Calculated properties

## Ca3GeN3 [R-3]
r2SCAN meta-GGA results
STH level depth: 0.74 eV
self-trapped hole (STH) binding energy: 0.23 eV

## ordered Hf0.75Zr0.25O2 [P-1, #2]
r2SCAN meta-GGA results
STH level depth: 1.28 eV
self-trapped hole (STH) binding energy: 0.387 eV

## CsBe4(BO3)3 [Pnma, #62]
r2SCAN meta-GGA results
STH level depth: 2.54 eV
self-trapped hole (STH) binding energy: 1.10 eV

## Na4TeO5 [P-1, #2]
r2SCAN meta-GGA results
STH level depth: 2.56 eV
self-trapped hole (STH) binding energy: 1.07 eV

## delafossite SmCuO2
r2SCAN meta-GGA results
STH level depth: 0.88 eV
self-trapped hole (STH) binding energy: 0.33 eV

## MgCd2O3 [Cmc2_1, #36]
r2SCAN meta-GGA results
STH level depth: 0.50 eV
self-trapped hole (STH) binding energy: 0.098 eV